{"compound": "cubic lithium zinc phosphide", "space_group": "F-43m", "method": "PET-OMat-S (machine-learned potential)", "ΔEf [eV/atom]": -0.57}
{"compound": "Sc2AlIn5", "space_group": "I4/mmm", "method": "PET-OMAD-S (machine-learned potential)", "aggregate shear-wave velocity VS [km/s]": 2.104, "Debye temperature ΘD from the average sound velocity [K]": 253.9}